First-principles data

orthorhombic TiGd2N3 [Immm], -1% biaxial strain in the (100) plane; PBEsol; volume 12.6 Å3/atom
trigonal AlMoTi [P3m1]; PBE; volume 16.2 Å3/atom